We ran HSE06 ΔSCF on a Si atom (bonded to 1 O at 1.60 Å, 1 N at 1.76 Å and 2 C at 1.84 to 1.88 Å; 1.8 Å from the defect's centre; 0.8 Å into the 4H-SiC from the interface) at a C dangling bond (backed by three Si) (charge 0; spin moment 1 μB; 0.8 Å into the 4H-SiC from the interface) in a stack of nitrided SiO$_2$/4H-SiC(11$\bar{2}$0) (remark: atoms' shifts narrowly missed their lab check; one small model of the interface; the mean of any spin-split line; the frozen core made Si's shifts 12% too large in test molecules) and found that its ΔE$_B$(Si 2p) relative to the same atom in the defect-free system is -0.03 eV.
When an In atom (neighbours O at 2.12, 2.13, 2.13, 2.15 and 2.16 Å; nearest metal Zn at 2.93 Å; 2.58 Å from the defect) at an O vacancy (charge +1; the missing O was bonded to 2 In and 2 Zn; nearest metals Zn at 2.1 Å, Zn at 2.2 Å, In at 2.3 Å, In at 2.6 Å and Zn at 3.3 Å) in amorphous In-Zn-O with In:Zn = 1:2 is calculated with LAK on r2SCAN geometries (remark: a learned potential made the glass; it may ionize in a larger cell; this form is never the stable one in HSE06), the s-projected atomic spin population (PAW sphere) is 0.002 electrons, the on-site p spin magnetisation within the PAW radius is 0.001 electrons and the on-site d spin population (PAW sphere) is 0.000 electrons.
When bis(cyclopentadienyl)dimethylhafnium adsorbed on a full inhibitor layer of butanethiol (bound by BuSH + OH* → C4H9S* + H2O; 3.3 per nm²) on amorphous HfO2 with 6.7 OH per nm² (1.19 nm² cell) is calculated with transition-state theory on ωB97M-V//r2SCAN+rVV10 (remark: not checked against measurements; one patch of a glass that a learned potential made; with estimated vibrations), the activation energy for molecular desorption from the Arrhenius equation at 250 °C is 0.75 eV, the log10 of the rate coefficient for molecular desorption in s⁻¹ at 150 °C is 8.8, the log10 of the rate coefficient for molecular desorption in s⁻¹ at 250 °C is 10.5 and the log10 of the rate coefficient for molecular desorption in s⁻¹ at 350 °C is 11.7.
We ran r2SCAN+rVV10 on the band of the antisymmetric C-H stretch of CH3 bonded to Si (6 modes per cell) at the reacting site after the step O-H* + SiMe3(NMe2) → O-SiMe3* + HNMe2 on fully passivated Ge(100)-2×1 with one OH on each dimer atom along one side of the row and one H on each along the other (1.3 nm² cell) (remark: the product may have lower forms) and found that its ν̃_harm of the band's lowest-wavenumber component is 3084 cm^-1, its maximum harmonic wavenumber among the band's modes is 3100 cm^-1, its harmonic IR band position for out-of-plane polarization is 3091 cm^-1 and its harmonic wavenumber for an electric field parallel to the surface is 3099 cm^-1.
We ran r2SCAN+rVV10 on one CH4 molecule in SiN:H (amorphous, H content 20 at.%, model Si$_{44}$N$_{62}$H$_{26}$) (at one cell's bottleneck, in a ring of 9 Si and 9 N atoms, centred 1.72 Å from the nearest atom of the undisturbed glass, closest contact H to H 1.74 Å, at the transition state) (remark: the glass is a bond-switching model) and found that its largest harmonic wavenumber of the guest species with the host immobilized is 3230 cm^-1, its 2nd highest harmonic vibrational wavenumber of the guest in the rigid glass is 3190 cm^-1, its 3rd highest harmonic frequency from the guest-only partial Hessian is 3140 cm^-1, its harmonic vibrational frequency of the guest's 4th highest mode with the glass atoms frozen is 3030 cm^-1, its harmonic vibrational frequency of the guest's 5th highest mode with the glass atoms frozen is 1570 cm^-1 and its harmonic vibrational frequency of the guest's 6th highest mode with the glass atoms frozen is 1560 cm^-1.
We ran r2SCAN on r2SCAN+rVV10 geometries on an O atom (in C3H7Cl2HfO; bonded to C and Hf) of the adsorbed product of the step O-HfCl3* + iPrOH → O-HfCl2(OiPr)* + HCl (earlier: HfCl4 binds at O-H and loses Cl as HCl) on (101) surface of α-cristobalite SiO$_2$ with a single-silanol density of 4.9 nm⁻² (coverage 0.61 per nm²) (remark: the product may have lower forms) and found that its Bader atomic charge q(O) in the electronic ground state is -1.17 e, its q$_{Bader}$(O) with the core hole (hole charge included) is -0.69 e and its core-hole-induced increase in the adsorbate's Bader electron count (overestimates CT) is 0.14.
When the reaction O-H* + MoO2Cl2 → O-MoO2Cl* + HCl at a full inhibitor layer of hexamethyldisilazane (bound by SiMe3(NHSiMe3) + H* → SiC3H9* + SiC3H11N; 2.7 per nm²) on a-Al$_2$O$_3$ (7.2 OH/nm²) (1.11 nm² cell, gas at 10 Pa) is calculated with transition-state theory on HSE06-D3(BJ)//r2SCAN+rVV10 (remark: not checked against measurements; from a constrained structure, not a true saddle; one patch of a glass that a learned potential made; the products lie above the transition state; the slab has a lower form; with estimated vibrations), the lg(r$_{net}$ / s⁻¹) per site, competing pathways excluded, T = 250 °C is 0.5, the lg(r$_{net}$ / s⁻¹) per site, competing pathways excluded, T = 400 °C is 0.4 and the lg(r$_{net}$ / s⁻¹) per site, competing pathways excluded, T = 550 °C is 0.3.
We ran ωB97X-D3(BJ) on the gas-phase insertion HfI4 + SiH2 → Hf(SiH2I)I3 (remark: the bond is only partly broken in the product) and found that its ΔS$_{rxn}$ at 298 K and 1 bar is -140.5 J/(mol K) and its reaction zero-point energy change ΔE$_{ZPE}$ is 14.0 kJ mol⁻¹.
We ran PBEsol on r2SCAN+rVV10 geometries on perovskite-type SrTiO$_3$ in which hafnium replaces 1 of the titanium atoms in 4 formula units ((001) film clamped to the lattice of LaNiO3, space group P4, pseudocubic axes a ≤ b) (remark: this method missed its lab check; for one orientation of the dopants) and found that its optical dielectric constant along the a axis is 5.68, its high-frequency dielectric constant along b is 5.68 and its ε^∞_cc is 5.26.
We ran DFT-r2SCAN on N in an interstitial site at the commensurate RuAl(110)/TiN(111) interface with Ti termination on the TiN side (one solute atom per 1.64 nm², matched at 13:21 surface cells, rotated by 11.3°, TiN strained by 1.7% and -1.2%) (remark: this method missed its lab check; an idealized interface, with no sites tried inside the TiN; the conductor would break within itself first) and found that its free-surface minus interface segregation energy per solute atom (Rice-Wang, negative = embrittling), with the solute on the RuAl fracture surface is 0.93 eV and its W$_{sep}$(segregated) − W$_{sep}$(clean) per unit area, solute on the RuAl fracture surface is 0.09 J/m².
When amorphous Ni3Si (melt-quenched) is calculated with r2SCAN on PBEsol geometries (remark: one sample is partly crystalline; a learned potential made the glass), the approximate Ni contribution to the projected density of states at the Fermi level is 97 % and the approximate Si contribution to the projected density of states at the Fermi level is 3 %.
We ran LAK on r2SCAN geometries on a Zn atom (bonded to 4 O; 2.36 Å from the defect) at interstitial H (charge -1; as H on metal; nearest metals Zn at 1.6 Å, Zn at 1.9 Å, Zn at 2.4 Å, Zn at 2.4 Å and Zn at 2.9 Å) in amorphous In-Zn-O with In:Zn = 1:5 (remark: such values missed their lab check; a learned potential made the glass; usually not the lowest form at this charge) and found that its ⁶⁷Zn NQCC (C_Q) is 24.3 MHz.
When the reaction N-SiH2I* + H → N-SiH2* + HI (ligand's removal by a hydrogen atom; following N-H* + SiH2I2 → N-SiH2I* + HI; the grafted Si is bonded to one NH of the surface) on β-Si3N4(0001) with 6.0 NH2 and 6.0 NH per nm² (1.50 nm² cell) is calculated with transition-state theory on r2SCAN+rVV10 (remark: not checked against measurements; the products lie above the transition state; the saddle may be that of another motion), the log10 of the gas-surface reaction rate per available site (s⁻¹) at a reactant partial pressure of 1 Torr and 100 °C is 4.7, the log10 of the gas-surface reaction rate per available site (s⁻¹) at a reactant partial pressure of 1 Torr and 200 °C is 5.0, the log10 of the gas-surface reaction rate per available site (s⁻¹) at a reactant partial pressure of 1 Torr and 300 °C is 5.2, the log10 of the gas-surface reaction rate per available site (s⁻¹) at a reactant partial pressure of 1 Torr and 400 °C is 5.4, the common logarithm of the rate coefficient in s⁻¹ for reaction from the adsorbed state at T = 100 °C is 10.0 and the common logarithm of the rate coefficient in s⁻¹ for reaction from the adsorbed state at T = 200 °C is 10.7.
We ran B3LYP-D4/C-PCM on the first intermediate in the aqueous cleavage of the Si-Si bond of SiH(OH)-Si on an edge of a ten-atom cage cut from silicon and capped with H, as on a (100) face (a cluster model of silicon) by F⁻ (3 further explicit waters, etchant at 1 mol/L, associative path; at this point: adduct) and found that its Si–Si_LG distance (LG: leaving group) is 2.481 Å, its new Si–F bond length is 1.810 Å and its angle between the newly bound group and the leaving group at the reaction center is 173 degrees.
We ran HISS on a regular Zn-O bond near the interface of amorphous HfO2 on amorphous InGaZnO4 (0.4 Å into the amorphous HfO2 from interface 1, total charge 0, reaction: Zn-O + H2 → Zn-H + H-O) (remark: one path at one site in one model; the reactants have a lower arrangement; the products have a lower arrangement; not checked against measurements) and found that its total-energy change from initial to final state is 0.42 eV.
When LiYCu$_2$P$_2$ (P$\bar{3}$m1) (r2SCAN structure) is calculated with DFT-PBEsol, the ballistic-limit conductance per cross-sectional area, current crossing the (0001) plane is 0.135 ×10¹⁵ S/m², the ballistic-limit conductance per cross-sectional area, current crossing the (10$\bar{1}$0) plane is 0.115 ×10¹⁵ S/m², the ballistic-limit conductance per cross-sectional area, current crossing the (11$\bar{2}$0) plane is 0.116 ×10¹⁵ S/m² and the ballistic-limit conductance per cross-sectional area, current crossing the (10$\bar{1}$1) plane is 0.116 ×10¹⁵ S/m².